Simulation summary

| compound | space group | system | theory | remark | result |
|---|---|---|---|---|---|
| AlSi4C4N | Pmc2_1 | - | hybrid DFT (HSE06) | - | smallest HSE06 direct gap between the first and second conduction bands near the band edge (up to 5 eV) 0.24 eV |
| Mg2In2SeS4 | P-3m1 | - | hybrid DFT (HSE06) | - | smallest HSE06 direct gap between the first and second conduction bands near the band edge (up to 5 eV) 0.72 eV; HSE06 limited electron DOS mass 0.21 m_0 |
| SrCa2Co3N3 | Cmmm | carriers: electrons | hybrid DFT (HSE06) | without spin-orbit coupling | smallest HSE06 direct gap between the first and second conduction bands near the band edge (up to 5 eV) 0.03 eV |
| Ca2PbS3 | Cmcm | carriers: both | hybrid DFT (HSE06) | - | smallest HSE06 direct gap between the first and second conduction bands near the band edge (up to 5 eV) 0.00 eV; smallest principal hole effective mass (HSE06) 0.12 m_0; valence-band DOS effective mass m_d* from HSE06 1.12 m_0; assured DOS mass m_d* for holes from HSE06 1.12 m_0; N_v*K* for holes (HSE06) 14.5; assured p-type complexity factor at the HSE06 level 14.5 |